{"formula": "4H-carborundum", "case": "vanadium incorporated on the Si sublattice adjacent to the C self-interstitial, 4H polytype, charge +2, spin 1/2, on the quasi-cubic site of Si, about Cs symmetry, nucleus: C with 3 Si at 1.86 to 1.91 Å and 1 V at 1.89 Å, 1.89 Å from the atom with the most spin, mean of 2 alike", "xc": "HSE06 hybrid DFT", "¹³C hyperfine tensor eigenvalue with the smallest absolute value [MHz]": 2.71, "¹³C hyperfine principal value A_2 (intermediate in magnitude) [MHz]": -11.0, "principal ¹³C hyperfine coupling constant of largest magnitude [MHz]": -12.8, "part of the ¹³C hyperfine constant a_iso due to core-electron spin polarization [MHz]": -1.79}
{"formula": "cubic carbon", "sg": "Fd-3m", "case": "Be_C–Be_C complex, charge +1, spin 1/2, about Cs symmetry, nucleus: C with 4 C at 1.51 to 1.56 Å, 1.51 Å from the atom with the most spin", "xc": "HSE06 hybrid DFT", "¹³C hyperfine tensor eigenvalue with the smallest absolute value [MHz]": -8.93, "¹³C hyperfine principal value A_2 (intermediate in magnitude) [MHz]": -12.5, "principal ¹³C hyperfine coupling constant of largest magnitude [MHz]": -13.7, "part of the ¹³C hyperfine constant a_iso due to core-electron spin polarization [MHz]": 0.36}
{"formula": "monoclinic hafnium(IV) oxide", "sg": "P21/c", "case": "C_O–Sn_Hf complex, charge +1, spin 1/2, on the O site with 3 Hf at a mean 2.08 Å, about C1 symmetry, nucleus: C with 1 O at 1.41 Å, 1 Sn at 2.14 Å and 2 Hf at 2.31 to 2.33 Å, part of the defect and with the most spin", "xc": "HSE06 hybrid DFT", "remark": "this charge is never the stable one", "¹³C hyperfine tensor eigenvalue with the smallest absolute value [MHz]": 28.1, "¹³C hyperfine principal value A_2 (intermediate in magnitude) [MHz]": 36.5, "principal ¹³C hyperfine coupling constant of largest magnitude [MHz]": 224, "part of the ¹³C hyperfine constant a_iso due to core-electron spin polarization [MHz]": -73.2}